Calculated properties

## cation-codoped polar orthorhombic ZrO2 containing Mg (3.12% of cation sites) and Mo (3.12% of cation sites), fully relaxed Zr30MgMoO64 supercell, one special quasi-random structure
r2SCAN+rVV10 results
effective number of nearest neighbors of Mo: 5.9